- a-SiO$_{2}$ (4.1 OH/nm²), reaction O-H* + MoCl5 → O-MoCl4* + HCl at a full inhibitor layer of butyltrihydroxysilane (bound by Si(nBu)(OH)3 + H* → SiC4H11O2* + H2O; 2.8 per nm²), 1.45 nm² periodic slab model: HSE06-D3(BJ)//r²SCAN+rVV10 (remark: not checked against measurements; one patch of a glass that a learned potential made; the slab has a lower form) transition-state energy (relative to the separated reactants) 0.58 eV, activation barrier (from the adsorbed state) 1.72 eV, shift of the transition-state energy by the inhibitor (inhibited less uninhibited surface, each at its best site) 1.09 eV, reaction energy (from the separated reactants to the adsorbed products) 0.19 eV, reaction energy (from the separated reactants to the separated products) -0.07 eV
- an interstitial O2 molecule in amorphous InGaZnO4 of low density (5.24 g/cm³), mean over sites beside voids: HSE06 (remark: a learned potential made the glass; not checked against measurements, and a related check on crystals missed) transition level below conduction band (0/-2) 0.34 eV, transition level below conduction band (0/-1) 0.28 eV, transition level below conduction band (-1/-2) 0.36 eV
- Ru(0001) slab with an ordered (2×2) overlayer of O adatoms in threefold hcp positions (¼ monolayer), C atom (in C5CrO5; bonded to O and Cr; one of 3 alike) of reacted Cr(CO)6 (split into C5CrO5 (on Ru) and CO (on Ru)), surface coverage 0.99 nm⁻²: r²SCAN ΔSCF on r²SCAN+rVV10 geometries (remark: its lab check passed, but had no case like this; other products may be lower) core-level C 1s binding energy (from the Fermi level, calibrated to one measured line) 285.77 eV
- diamond cubic Si (space group Fd-3m), As on Si's site next to C on Si's site, net spin 1 μB at charge 0 and 0 μB at charge -1: r2SCAN (remark: the pair isn't bound at some charges; such energies were too low in their lab check) vertical photoionization energy (electron release from charge -1) 0.24 eV, vertical emission energy if radiative (hole capture at charge -1) 0.54 eV, vertical photoionization energy (hole release from charge 0) 0.76 eV
- Cl-terminated ($\bar{1}$11) surface of monoclinic HfO$_{2}$ with 9.2 Cl atoms per nm², ligand transfer Cl* + CH3COOH → CH3COO* + HCl, which hands CH3COO to a top Hf atom (originally bonded to 4 O and 3 Cl), in-plane supercell area: 1.31 nm2: r²SCAN+rVV10 (remark: a far lower form of the product probably exists; includes the strain of a crowded layer; the product has a lower form) zero-point correction to the reaction energy (from the separated reactants to the separated products) -0.13 eV
- a-Al$_{2}$O$_{3}$ (7.2 OH/nm²), reaction O-H* + Hf(NO3)4 → O-Hf(NO3)3* + HNO3, 1.11 nm² periodic slab model: r²SCAN+rVV10 (remark: not checked against measurements; one patch of a glass that a learned potential made; other bonds change too; the slab has a lower form) reaction energy (from the separated reactants to the adsorbed products) -1.38 eV, reaction energy (from the separated reactants to the separated products) -0.69 eV, desorption energy of the gaseous product 0.68 eV
- Fe at the Σ9 (114)[1-10] symmetric tilt grain boundary in bcc Mo, one solute atom per 0.84 nm²: r2SCAN (remark: only its sign was checked against measurements) Rice-Wang change in the work of separation per solute atom (negative if embrittling) (solute left where the cleavage finds it) -0.01 eV, change in the work of separation per area (solute left where the cleavage finds it) 0.00 J/m²